Cs2SeF2Cl4 (#139), neutral vacancy on the Cs sublattice (V_Cs), simulation box of 36 atoms by DFT-r2SCAN => average outward relaxation of the first-neighbor shell around the defect 0.045 angstrom, displacement d_max of the most displaced host atom 0.166 angstrom
Ca2CrTaO6 (calcium chromium tantalum oxide) (#12), neutral vacancy on the Cr sublattice (V_Cr), simulation box of 40 atoms by DFT-r2SCAN (remark: not the ground state) => average outward relaxation of the first-neighbor shell around the defect 0.105 angstrom, displacement d_max of the most displaced host atom 0.351 angstrom
Ca5VO6 (calcium vanadium oxide) (#12), neutral vacancy on the Ca sublattice (v_Ca) (site 2 of 3), simulation box of 36 atoms by DFT-r2SCAN (remark: not the ground state) => average outward relaxation of the first-neighbor shell around the defect 0.186 angstrom, displacement d_max of the most displaced host atom 0.331 angstrom
Sr2SnO4 (strontium tin oxide) (#55), neutral vacancy on the Sr sublattice (V_Sr), simulation box of 28 atoms by DFT-r2SCAN => average outward relaxation of the first-neighbor shell around the defect 0.186 angstrom, displacement d_max of the most displaced host atom 0.433 angstrom